Calculated properties

r²SCAN+rVV10 shifted to the HSE06 gap gives C₇H₁₀N₂O₆ (C2/c) an onset of direct absorption at 1 per μm of 6.42 eV, a computed onset above band gap of 0.08 eV, an onset of direct absorption at 10 per μm of 6.65 eV, a direct absorption at 589 nm of 0.00 per μm and an efficiency of an ideal solar cell 0.5 μm thick by direct absorption of 0.0 %.
r²SCAN shifted to the HSE06 gap predicts that TlBO₂ (P4₁) has an onset of direct absorption at 1 per μm of 4.00 eV, a computed onset above band gap of 0.22 eV, an onset of direct absorption at 10 per μm of 4.15 eV, a direct absorption at 589 nm of 0.00 per μm and an efficiency of an ideal solar cell 0.5 μm thick by direct absorption of 0.0 %.
r²SCAN+rVV10 shifted to the HSE06 gap gives the potassium barium bromide K₄BaBr₆ (Cmcm) an onset of direct absorption at 1 per μm of 5.61 eV, a computed onset above band gap of 0.10 eV, an onset of direct absorption at 10 per μm of 6.21 eV, a direct absorption at 589 nm of 0.00 per μm and an efficiency of an ideal solar cell 0.5 μm thick by direct absorption of 0.0 %.
r²SCAN shifted to the HSE06 gap predicts that Nd₂V₂O₄(SeO₃)₄·H₂O (C2/c) (remark: 4f levels left out) has an onset of direct absorption at 1 per μm of 3.82 eV, a computed onset above band gap of 0.42 eV, an onset of direct absorption at 10 per μm of 3.92 eV, a direct absorption at 589 nm of 0.00 per μm and an efficiency of an ideal solar cell 0.5 μm thick by direct absorption of 0.6 %.
r²SCAN shifted to the HSE06 gap predicts that Li₂MgSiSe₄ (Pmn2₁) has an onset of direct absorption at 1 per μm of 3.73 eV, a computed onset above band gap of 0.25 eV, an onset of direct absorption at 10 per μm of 4.44 eV, a direct absorption at 589 nm of 0.00 per μm and an efficiency of an ideal solar cell 0.5 μm thick by direct absorption of 0.6 %.
r²SCAN shifted to the HSE06 gap gives Sr2B2O5 (P-1) an onset of direct absorption at 1 per μm of 6.32 eV, a computed onset above band gap of 0.54 eV, an onset of direct absorption at 10 per μm of 7.54 eV, a direct absorption at 589 nm of 0.00 per μm and an efficiency of an ideal solar cell 0.5 μm thick by direct absorption of 0.0 %.
r²SCAN shifted to the HSE06 gap gives AlP₃O₉ (Cc) an onset of direct absorption at 1 per μm of 8.74 eV, a computed onset above band gap of 0.89 eV, an onset of direct absorption at 10 per μm of 9.71 eV, a direct absorption at 589 nm of 0.00 per μm and an efficiency of an ideal solar cell 0.5 μm thick by direct absorption of 0.0 %.
r²SCAN shifted to the HSE06 gap gives the potassium lithium lead fluoride KLiPbF₄ (P2₁/m) an onset of direct absorption at 1 per μm of 5.75 eV, a computed onset above band gap of 0.02 eV, an onset of direct absorption at 10 per μm of 5.80 eV, a direct absorption at 589 nm of 0.00 per μm and an efficiency of an ideal solar cell 0.5 μm thick by direct absorption of 0.0 %.
r²SCAN shifted to the HSE06 gap gives KDyGe₂O₆ (C2/c) (remark: 4f levels left out) an onset of direct absorption at 1 per μm of 5.75 eV, a computed onset above band gap of 0.31 eV, an onset of direct absorption at 10 per μm of 6.46 eV, a direct absorption at 589 nm of 0.00 per μm and an efficiency of an ideal solar cell 0.5 μm thick by direct absorption of 0.0 %.
r²SCAN shifted to the HSE06 gap predicts that the rubidium bismuth vanadium oxide Rb₃BiV₂O₈ (P3̄m1) has an onset of direct absorption at 1 per μm of 4.65 eV, a computed onset above band gap of 0.05 eV, an onset of direct absorption at 10 per μm of 4.65 eV, a direct absorption at 589 nm of 0.00 per μm and an efficiency of an ideal solar cell 0.5 μm thick by direct absorption of 0.0 %.
r²SCAN shifted to the HSE06 gap gives Sr6Sb2O11 (P1) an onset of direct absorption at 1 per μm of 4.86 eV, a computed onset above band gap of 0.55 eV, an onset of direct absorption at 10 per μm of 5.60 eV, a direct absorption at 589 nm of 0.00 per μm and an efficiency of an ideal solar cell 0.5 μm thick by direct absorption of 0.0 %.
r²SCAN+U shifted to the HSE06 gap gives CsNiF3 (R-3m) an onset of direct absorption at 1 per μm of 6.29 eV, a computed onset above band gap of 0.19 eV, an onset of direct absorption at 10 per μm of 6.58 eV, a direct absorption at 589 nm of 0.00 per μm and an efficiency of an ideal solar cell 0.5 μm thick by direct absorption of 0.0 %.
r²SCAN shifted to the HSE06 gap + SOC gives the sodium bismuth chloride NaBiCl₄ (C2/c) an onset of direct absorption at 1 per μm of 3.74 eV, a computed onset above band gap of 0.02 eV, an onset of direct absorption at 10 per μm of 3.79 eV, a direct absorption at 589 nm of 0.00 per μm and an efficiency of an ideal solar cell 0.5 μm thick by direct absorption of 0.4 %.
r²SCAN+rVV10 shifted to the HSE06 gap predicts that the thallium bismuth cadmium chloride TlBiCdCl₆ (P3̄1c) has an onset of direct absorption at 1 per μm of 4.37 eV, a computed onset above band gap of 0.05 eV, an onset of direct absorption at 10 per μm of 4.62 eV, a direct absorption at 589 nm of 0.00 per μm and an efficiency of an ideal solar cell 0.5 μm thick by direct absorption of 0.0 %.
r²SCAN shifted to the HSE06 gap gives the potassium sodium zinc hydride K₂NaZnH₅ (I4/mcm) an onset of direct absorption at 1 per μm of 4.19 eV, a computed onset above band gap of 0.15 eV, an onset of direct absorption at 10 per μm of 5.16 eV, a direct absorption at 589 nm of 0.00 per μm and an efficiency of an ideal solar cell 0.5 μm thick by direct absorption of 0.0 %.
r²SCAN shifted to the HSE06 gap gives Cs₂LiLa(BO₃)₂ (Pbcm) an onset of direct absorption at 1 per μm of 6.38 eV, a computed onset above band gap of 0.30 eV, an onset of direct absorption at 10 per μm of 7.02 eV, a direct absorption at 589 nm of 0.00 per μm and an efficiency of an ideal solar cell 0.5 μm thick by direct absorption of 0.0 %.